AlIn3Sb4 system; VASP (HSE06, coarse mesh); log10 of the direct electron-electron-hole Auger recombination coefficient -29.50 cm⁶/s; log10 of the direct hole Auger coefficient Cp -29.16 cm⁶/s; intervalley separation from Γ to the lowest X or L valley 0.380 eV
Ga3InAs4 strained by −1.5%; VASP (mBJ); log10 of the direct electron-electron-hole Auger recombination coefficient -28.87 cm⁶/s; log10 of the direct hole Auger coefficient Cp -29.12 cm⁶/s; intervalley separation from Γ to the lowest X or L valley 0.349 eV
In2AsP at +1.8% strain; VASP (mBJ); log10 of the direct electron-electron-hole Auger recombination coefficient -29.85 cm⁶/s; log10 of the direct hole Auger coefficient Cp -28.50 cm⁶/s; intervalley separation from Γ to the lowest X or L valley 0.874 eV
GaSb strained by +1.5%; VASP (mBJ); log10 of the direct electron-electron-hole Auger recombination coefficient -28.44 cm⁶/s; log10 of the direct hole Auger coefficient Cp -28.24 cm⁶/s; intervalley separation from Γ to the lowest X or L valley 0.239 eV